First-principles data

ScF3(100) at its fivefold site, ligand transfer F* + Ga(CH3)3 → CH3* + GaF(CH3)2, which hands CH3 to a top Sc atom (originally bonded to 5 F), periodic surface cell, 1.62 nm² in area / r2SCAN+rVV10 (remark: this method missed its lab check on barriers; a lower path may exist) / activation barrier relative to the adsorbed state: 1.15 eV / transition state energy with respect to the separated reactants: -0.29 eV / reverse activation energy from the adsorbed products: 0.15 eV / overall barrier including desorption (largest rise from any state to a later one): 2.85 eV